Calculated properties

formula	symmetry	case	theory	result
Ca₃Fe₂O₈Ti	#4	-	r2SCAN+U	heat of formation -2.80 eV per atom
Pt₈U	#139	(301) facet	r2SCAN+rVV10	surface formation energy 1.99 J/m2
ordered Sc₀.₂₅In₀.₇₅N	#8	-	r2SCAN+rVV10	shear elastic modulus 51 GPa; tensile modulus 137 GPa
PSbSnZn	#9	-	DFT (r2SCAN)	lowest antisite pair formation energy 0.61 eV